DFT results

Crystal & Case & Functional & Remark & Ga 2p3/2 core ionization energy (relative to the vacuum level of the surface with no adsorbate, calibrated using one experimental peak) [eV] \\
\hline
amorphous InGaZnO$_4$ with 6.9 OH groups/nm² & surface Ga atom (bonded to 4 O, and to O of the adsorbate; 2.6 Å below the adsorbate-free surface's top heavy atom) beside intact adsorbed EtOH, adsorbed at a surface density of 0.86 × 10¹⁴ per cm² & PBEsol ΔSCF on r²SCAN+rVV10 geometries & its lab check passed, but had no case like this; one small patch, and a learned potential made the glass; the surface is metastable, as it has a lower form; its calibration, in a metal, may not carry over & 1121.98 \\